First-principles data

| compound | space group | system | theory | average outward movement of the atoms coordinating the defect site [Å] | maximum host-atom displacement [Å] |
|---|---|---|---|---|---|
| HfNbMnCo | F-43m, cubic | neutral missing hafnium atom, 32-atom simulation cell | DFT (PBEsol) | -0.015 | 0.104 |
| TiNbW2Al12 | Pmmm, orthorhombic | neutral missing tungsten atom, 32-atom simulation cell | r2SCAN meta-GGA | -0.025 | 0.102 |
| Cs2PdHgBr6 | I4/mmm | neutral Hg-on-Cs antisite, 40-atom cell | r2SCAN meta-GGA | -0.121 | 0.310 |
| CuSn2GaO4 | C2/m, monoclinic | neutral missing copper atom, 32-atom simulation cell | r2SCAN meta-GGA | 0.160 | 0.160 |
| Si4GeSn3 | P3m1 | neutral Ge vacancy, 32-atom cell | r2SCAN meta-GGA | -0.275 | 0.291 |
| LaFeCoB2 | I-4m2, tetragonal | neutral iron-on-cobalt antisite defect, 25-atom simulation cell | r2SCAN meta-GGA | -0.014 | 0.015 |
| Hf3FePt12 | P4/mmm | neutral Hf vacancy (site 2 of 2), 32-atom cell | r2SCAN meta-GGA | -0.035 | 0.189 |
| TiWRu3Co3 | P-4m2, tetragonal | neutral cobalt-on-ruthenium antisite defect (next to 6 Co, 2 Ru, 2 Ti and 2 W), 32-atom simulation cell | r2SCAN meta-GGA | -0.035 | 0.037 |
| MnCoAl12 | Amm2, orthorhombic | neutral missing aluminum atom (next to 10 Al and 1 Co), 28-atom simulation cell | r2SCAN meta-GGA | -0.083 | 0.297 |
| AgCu2Al2 | P4/mbm, tetragonal | neutral aluminum-on-silver antisite defect, 40-atom simulation cell | r2SCAN meta-GGA | -0.019 | 0.078 |
| In2AlAsSb2 | P3m1 | neutral Al-on-Sb antisite (site 3 of 4), 36-atom cell | r2SCAN meta-GGA | -0.122 | 0.245 |
| InGa5P6 | Pmm2, orthorhombic | neutral phosphorus-on-gallium antisite defect (site 3 of 3), 24-atom simulation cell | r2SCAN meta-GGA | 0.040 | 0.064 |
| Ga8Se3S5 | P3m1 | neutral Se-on-S antisite (site 3 of 5), 48-atom cell | HSE06+D3 | 0.056 | 0.058 |
| HfFe2Al | P4/mmm, tetragonal | neutral missing hafnium atom, 32-atom simulation cell | r2SCAN meta-GGA | -0.340 | 0.341 |
| Ca2Ir2Al3 | C2/m, monoclinic | neutral iridium-on-aluminum antisite defect (next to 3 Al and 3 Ir), 28-atom simulation cell | r2SCAN meta-GGA | 0.027 | 0.138 |
| Cu2GaAlTe4 | I-42m, tetragonal | neutral missing aluminum atom, 32-atom simulation cell | r2SCAN meta-GGA | -0.159 | 0.160 |
| SiBi3O7 | P63, hexagonal | neutral missing oxygen atom (3-fold site), 44-atom simulation cell | r2SCAN meta-GGA | 0.183 | 0.271 |
| Ta3MoSi2 | Fmm2, orthorhombic | neutral silicon-on-molybdenum antisite defect, 36-atom simulation cell | r2SCAN meta-GGA | -0.006 | 0.088 |
| In5Al3P7Sb | Pm, monoclinic | neutral aluminum-on-indium antisite defect (site 2 of 5), 32-atom simulation cell | r2SCAN meta-GGA | -0.133 | 0.152 |
| BaPd6Si4 | P-6m2, hexagonal | neutral missing silicon atom (9-fold site), 33-atom simulation cell | r2SCAN meta-GGA | 0.022 | 0.041 |
| Sn3Si5 | P3m1, trigonal | neutral missing silicon atom (site 4 of 5), 32-atom simulation cell | r2SCAN meta-GGA | -0.488 | 2.030 |
| TiFeSi | P-62m, hexagonal | neutral missing iron atom, 27-atom simulation cell | r2SCAN meta-GGA | -0.011 | 0.153 |
| SrMg2ScAu4 | R-3m, rhombohedral | neutral missing strontium atom, 32-atom simulation cell | r2SCAN meta-GGA | -0.015 | 0.056 |
| SnGe2STe2 | P3m1, trigonal | neutral tellurium-on-sulfur antisite defect, 24-atom simulation cell | r2SCAN meta-GGA | 0.117 | 0.182 |